Calculated properties

Calculations on Mg on Ga's site next to a vacancy of N in wurtzite GaN (P63mc) (net spin 0 μB at charge +2 and 1 μB at charge +1) with DD-r2SCAN (remark: one charge is never the lowest (negative U)) yield a transition level above valence band (+2/+1) of 1.03 eV and a transition level below conduction band (+2/+1) of 2.66 eV. Calculations on the hydrogen-lanthanum pair (Hᵢ–La_Hf) in monoclinic hafnia (most favourable atomic arrangement for each defect charge) with DD-r2SCAN (remark: not checked against measurements) yield a transition level above valence band (0/-2) of 4.64 eV, a pressure coefficient of the transition level's height above the valence band (0/-2) of 11 meV/GPa and a pressure coefficient of the transition level's depth below the conduction band (0/-2) of -3 meV/GPa.